DFT results

According to GGA-PBEsol, Ag$_{2}$KCsO$_{4}$ [C2] (-1% biaxial strain parallel to (001)) (remark: without LO-TO splitting) has a highest optical phonon frequency at Γ of 589 1/cm.